PdLaGeP [No. 129], (100)-oriented surface, 8.3 Å thick film / HSE12s (remark: doubtful: it includes the strain energy of another functional's geometry) / surface energy: 1.14 J m-2
ordered W1.5Mo0.5Cr [No. 123], (101)-oriented surface, 5.8 Å thick film / DFT (PBEsol) / surface energy: 3.83 J m-2
BeCd2SeTe2 [I-4m2], (100) surface, 8.5 Å film / DFT (PBEsol) / surface energy: 0.32 J m-2
Al4Co3 [No. 160], (11-20)-oriented surface, 4.1 Å thick film / MEAM (force field) / surface energy: 1.50 J m-2
KCoCl3 [P63/mmc], (10-10) surface, 5.9 Å film / SCAN+rVV10 (remark: doubtful: it includes the strain energy of another functional's geometry) / surface energy: 0.14 J m-2
CuAcTeO6 [No. 149], (11-20)-oriented surface, 10.4 Å thick film / r²SCAN+D3(BJ) (remark: doubtful: it includes the strain energy of another functional's geometry) / surface energy: 1.44 J m-2
Al2La8Ge [No. 12], (001)-oriented surface, 20.1 Å thick film / DFT (PBEsol) / surface energy: 0.98 J m-2
stannite CdCu2SiTe4, (100)-oriented surface, 9.1 Å thick film / DFT (PBEsol) (remark: doubtful: the cells may differ in a second way, such as a distortion that only some of them made, so their differences needn't come from the stated change) / surface energy: 0.66 J m-2
ZnAgPtSc [No. 216], (110)-oriented surface, 9.0 Å thick film / DFT-LDA (remark: doubtful: it includes the strain energy of another functional's geometry) / surface energy: 1.73 J m-2
HPbOI [Pnma], (010) surface, 8.3 Å film / SevenNet-0 (machine-learned potential) / surface energy: 0.15 J m-2
trinickel phosphide (Ni3P) [No. 63], (001)-oriented surface, 13.1 Å thick film / DFT-LDA (remark: doubtful: it includes the strain energy of another functional's geometry) / surface energy: 2.41 J m-2
triiron silicide (Fe3Si) [No. 194], (0001)-oriented surface, 6.1 Å thick film / SevenNet-0 (machine-learned potential) / surface energy: 1.78 J m-2
Ti3Hf2Ge4 [No. 14], (010)-oriented surface, 13.7 Å thick film / PET-OMAD-S (machine-learned potential) / surface energy: 2.17 J m-2
MoZr5 [No. 123], (101)-oriented surface, 9.5 Å thick film / HSE06 hybrid DFT (remark: doubtful: it includes the strain energy of another functional's geometry) / surface energy: 1.88 J m-2
ZnCrTi2 [No. 123], (110)-oriented surface, 6.5 Å thick film / DFT (PBEsol) / surface energy: 2.29 J m-2
Co3Fe4 [No. 166], (0001)-oriented surface, 11.3 Å thick film / MACE-MPA-0 (machine-learned potential) / surface energy: 2.58 J m-2
Sn2Ni4Sr [No. 140], (101)-oriented surface, 10.9 Å thick film / r2SCAN meta-GGA / surface energy: 1.21 J m-2
Sc2Pt2Ga3Al [Cm], (010) surface, 4.2 Å film / DFT (PBEsol) / surface energy: 1.66 J m-2
BaPdCl4 [Pbcn], (010) surface, 18.6 Å film / DFT (PBEsol) / surface energy: 0.22 J m-2
MnNaCs2H6 [No. 164], (11-20)-oriented surface, 6.2 Å thick film / r2SCAN meta-GGA / surface energy: 0.24 J m-2
C2S (Ca2SiO4) [No. 15], (001)-oriented surface, 8.9 Å thick film / r²SCAN+D3(BJ) / surface energy: 0.98 J m-2
Au3Pd4 [No. 71], (010)-oriented surface, 5.9 Å thick film / MACE-MPA-0 (machine-learned potential) / surface energy: 1.35 J m-2
NiVGe [No. 62], (001)-oriented surface, 7.0 Å thick film / r2SCAN meta-GGA / surface energy: 2.15 J m-2
lanthanum yttrium oxide (LaYO3) [No. 191], (10-11)-oriented surface, 8.1 Å thick film / SevenNet-0 (machine-learned potential) / surface energy: 0.56 J m-2
CrMo3C4 [No. 44], (100)-oriented surface, 7.1 Å thick film / DFT-LDA (remark: doubtful: it includes the strain energy of another functional's geometry) / surface energy: 3.74 J m-2
CrGeO4 [I41md], (100) surface, 9.3 Å film / r2SCAN meta-GGA / surface energy: 1.03 J m-2
Zn2RuSc2 [No. 139], (110)-oriented surface, 4.5 Å thick film / DFT (PBEsol) / surface energy: 1.43 J m-2
Pb7S3Se4 [No. 12], (110)-oriented surface, 8.3 Å thick film / DFT-LDA (remark: doubtful: it includes the strain energy of another functional's geometry) / surface energy: 0.50 J m-2
NiZrSi [No. 139], (100)-oriented surface, 11.1 Å thick film / r2SCAN meta-GGA / surface energy: 2.39 J m-2
CuYAs2 [No. 139], (100)-oriented surface, 9.6 Å thick film / DFT (PBEsol) / surface energy: 1.32 J m-2
AuV4SiC2 [No. 187], (11-20)-oriented surface, 4.4 Å thick film / HSE06 hybrid DFT (remark: doubtful: it includes the strain energy of another functional's geometry) / surface energy: 2.46 J m-2
Hf5Se4 [No. 87], (110)-oriented surface, 21.9 Å thick film / PET-MAD-S 1.6 (machine-learned potential) / surface energy: 0.71 J m-2